Computed values

We ran r2SCAN on SnPdBa in Pnma and found that its mean atomic volume is 26.9 Å³ per atom.
When Ba2OTe in P4/nmm is calculated with a photodiode's simulation (drift-diffusion, with HSE06's gap and AMSET on r2SCAN's bands), the bandwidth (BW) as a photodiode is 8.27 GHz, the efficiency-bandwidth product is 7.04 GHz, the saturation current density J_sat is 3679.8 A/cm² and the QE at 405 nm is 85 %.
When SnRh2Sb in Pmc2_1 is calculated with r2SCAN+rVV10, the median-to-maximum ratio of the plasma frequencies along the three principal axes is 0.60, the solar absorptance of a flat surface is 49 %, the light transmittance τ_v of a layer of thickness 200 nm under daylight illumination is 0.00 %, the plasmonic FOM (−Re ε/Im ε) at 555 nm is 0.00, the reflectance R at λ = 555 nm is 52 % and the difference in reflectivity between polarization directions at a wavelength of 555 nm is 16 points.
When a (1 1 0) slab of K2Te3 in Cmc2_1 is calculated with r2SCAN+rVV10, the specific surface energy is 0.28 J m-2.
We ran r2SCAN on Au2TbSi2 in I4/mmm and found that its median-to-maximum ratio of the plasma frequencies along the three principal axes is 1, its solar absorptance of a flat surface is 45 %, its light transmittance τ_v of a layer of thickness 200 nm under daylight illumination is 0.00 %, its plasmonic FOM (−Re ε/Im ε) at 555 nm is 0.00, its reflectance R at λ = 555 nm is 49 % and its difference in reflectivity between polarization directions at a wavelength of 555 nm is 1 points.
We ran Boltzmann equation in r2SCAN+U on V4MgCu3O14 in P1 (remark: without scattering by spins) and found that its ratio of maximum to minimum directional lattice thermal conductivity at room temperature from the Boltzmann transport equation with r2SCAN+U is 1.83, its lattice thermal conductivity along the least conductive direction at room temperature (r2SCAN+U) is 1.02 W/(m K) and its directionally averaged κ_L at room temperature (BTE, r2SCAN+U) is 1.55 W/(m K).
When La3Si6N11 in P4bm is calculated with HSE06, the high-frequency dielectric constant ε_∞ is 4.84, the lowest zone-centre optical mode frequency is 78 1/cm and the wavenumber of the highest vibrational mode at the Brillouin zone center with TO–LO splitting is 1176 1/cm.
When WSi in P4/nmm is calculated with Eliashberg theory (on r2SCAN's linear response, with PBEsol's spin-orbit correction), the Sommerfeld coefficient γ (r2SCAN, SOC-corrected where applicable) is 0.88 mJ/(mol K²), the anisotropic Eliashberg T_c (r2SCAN, with any spin-orbit correction) is 0.0 K, the λ_e-ph is 0.15, the T_c (iso. Eliashberg, r2SCAN, incl. any SOC correction) is 0.0 K, the r2SCAN λ⟨ω²⟩ with spin-orbit correction where applied is 117 meV² and the ω_ln is 22.8 meV.
When ThHf4N6 in Cmcm is calculated with r2SCAN+rVV10, the difference in reflectivity between polarization directions at a wavelength of 633 nm is 22 points.
We ran r2SCAN on a (0 1 0) slab of AlNa3As2 in Ibam and found that its VBM depth below vacuum is 2.85 eV.
We ran HSE06 on Be2MgN2 in P-3m1 and found that its calculated lowest direct bandgap is 6.60 eV.
When NiPtF6 in R-3 is calculated with Boltzmann equation in r2SCAN, the r2SCAN BTE coherent share of κ_lat at room temperature is 2.46 % and the average phonon broadening relative to mode frequency at room temperature from the BTE with the r2SCAN functional is 2.16 %.
When Pd5Ba in P6/mmm is calculated with r2SCAN, the total magnetic moment per atom is 0.00 Bohr magnetons per atom.
We ran r2SCAN on a (0001) slab of ZnFe3C in R-3m and found that its workfunction is 5.00 eV.
When Mg2Ge3O8 in P6_3mc is calculated with r2SCAN, the ρ_calc is 4.91 g/cm³, the energy above the lowest-energy combination of other phases is 47 meV/atom and the E_coh is 5.06 eV/atom.
We ran r2SCAN on SnRh7 in Fm-3m and found that its total magnetic moment per atom is 0.00 Bohr magnetons per atom.